Simulation summary

PBEsol on rescaled r²SCAN geometries gives Ar at an interstitial site (Ar_i) in Cu (No. 225) (most stable site, Ar takes a site of Cu and pushes that atom out, Ar next to 13 Cu, host Cu displaced off the lattice sites, Ar taken from Ar gas) (remark: not checked against measurements; the small cell strains the interstitial, raising its energy) an E_sol (no ZPE) of 9.16 eV and a ΔE_sol (with r2SCAN ZPE correction) of 9.19 eV.

optB86b-vdW on r²SCAN geometries gives Cu on the N site (Cu_N) in VN (vanadium nitride) (No. 187) (remark: not checked against measurements) an E_sol(Cu) vs. bulk Cu and N2 of 8.69 eV.

RPBE on r²SCAN geometries predicts that Ru on the Ti site (Ru_Ti) in Ti5Si3 (titanium silicide) (No. 193) (lowest-energy inequivalent site, rich limits bounded by the elemental phases or spontaneous vacancy formation, competing compounds not considered) (remark: not checked against measurements) has a Ru impurity formation energy in the Ti-rich limit, referenced to bulk Ru of -0.02 eV and a Ru impurity formation energy in the Si-rich limit, referenced to bulk Ru of -1.22 eV.

PBEsol on r²SCAN geometries predicts that Au on the Si site (Au_Si) in WSi2 (tungsten silicide) (No. 139) (element-rich limits at μ_i = μ_i(pure element) or where a vacancy formation energy reaches zero, other compounds neglected) (remark: not checked against measurements; may not be converged with the cell's size) has an Au impurity formation energy in the W-rich limit, referenced to bulk Au of 1.88 eV and an Au impurity formation energy in the Si-rich limit, referenced to bulk Au of 2.55 eV.

DFT (r2SCAN) predicts that Na on the Al site (Na_Al) in Al3Sc intermetallic (No. 221) (remark: not checked against measurements) has a solution energy of Na relative to bulk Na and bulk Al of 1.74 eV.

r²SCAN+rVV10 on r²SCAN geometries predicts that a single interstitial Mg atom in a-Al3O3N (charge state +2, E_F at midgap, averaged over the lowest-energy site of each cell) (remark: not checked against measurements; a learned potential made the glass; the glass settled further in some cells) has a formation energy in the Mg-rich limit (bulk Mg reference) of -1.28 eV and a solution energy relative to an isolated Mg atom of -3.10 eV.

PBEsol on r²SCAN geometries predicts that Si on the Ta site (Si_Ta) in TaC (tantalum carbide) (No. 225) (element-rich limits at μ_i = μ_i(pure element) or where a vacancy formation energy reaches zero, other compounds neglected) (remark: not checked against measurements) has a Si impurity formation energy in the Ta-rich limit, referenced to bulk Si of 2.29 eV and a Si impurity formation energy in the C-rich limit, referenced to bulk Si of 1.87 eV.

PBEsol on rescaled r²SCAN geometries gives one F atom captured by the Si monovacancy in TiSi2 (titanium silicide) (No. 63) (lowest-energy V_Si site, F coordination: 3 Ti + 3 Si, incl. E_f(V_Si), μ_F from HF with H2 released, μ_Si from pure Si) (remark: not checked against measurements) an E_sol (no ZPE) of 2.03 eV and a ΔE_sol (with r2SCAN ZPE correction) of 1.97 eV.